DFT results

crystal & space group & case & method & remark & result \\
\hline
Sr2NiCu & - & (10-10) film, about 7 Å thick (on the ordered crystal's own axes), with Ag for the outermost Cu & DFT-PBEsol & - & average distance from each atom to its closest neighbor 2.680 Å; thickness t measured between outermost atomic centres 6.522 Å; distance from a substituted site to the nearest host atom in the film 2.547 Å \\
hexagonal Ti4NiGaN2(11-20) surface & #187 & 7.4 Å film & DFT (LDA) & doubtful: it includes the strain energy of another functional's geometry & surface energy 2.35 J m⁻² \\
hexagonal MoNiCu & #187 & neutral nickel vacancy defect (v_Ni), 36-atom cell, from the pure elements & DFT-r2SCAN & - & energy of formation 2.19 eV \\
monoclinic CuRu5Pt2Zn2 & #5 & - & DFT-PBEsol & - & volume 13.5 Å^3/atom \\
monoclinic CuHgO2(010) surface & #12 & 7.5 Å film & DFT-r2SCAN & - & magnetic moment 0.05 μB per atom \\
tetragonal ScTiSi(001) surface & #129 & 7.2 Å film & DFT-PBEsol & - & density of electronic states g(E) within roughly 0.2 eV on either side of the Fermi level 0.781 states/eV per atom \\
LaVO4 & I41/a & Cl substituting for O, 12.5% Cl & DFT-PBEsol & - & total magnetization of the cell 1 Bohr magnetons; highest spin magnetic moment among all atomic sites 0.655 Bohr magnetons \\
B2CS & I-42d & (110) surface, 8.8 Å film & r2SCAN+rVV10 & - & surface energy 1.93 J m⁻² \\